InGaSTe (Pmn21), (100) surface, 4.1 Å film by LDA (remark: doubtful: it includes the strain energy of another functional's geometry) → surface energy σ 0.26 J/m²
C54 TiSi2 (Fddd), (001) surface, 4.3 Å film by PET-MAD-S 1.6 (machine-learned potential) → surface energy σ 1.94 J/m²
Ta2NbN3 (P-62m), (10-10) surface, 8.9 Å film by PBE → surface energy σ 3.10 J/m²
wurtzite MgO (P63mc), (10-10) surface, 14.3 Å film by MACE-MPA-0 (machine-learned potential) → surface energy σ 1.29 J/m² [experiment: MgO (Fm-3m): mean surface energy = 1.2 J/m² (298 K)]
wurtzite ZnS(11-20) surface, 5.7 Å film by PBE+D4 (remark: doubtful: it includes the strain energy of another functional's geometry) → surface energy σ 0.64 J/m²
NiCoGeSi(010) surface (Pmn21, No. 31), 10.6 Å film by MACE-MPA-0 (machine-learned potential) → surface energy σ 1.68 J/m²
GaCuSSe(010) surface (Cc, No. 9), 11.5 Å film by SevenNet-0 (machine-learned potential) → surface energy σ 0.36 J/m²
InGaSb2 (P3m1), (11-20) surface, 4.5 Å film by PBE → surface energy σ 0.28 J/m²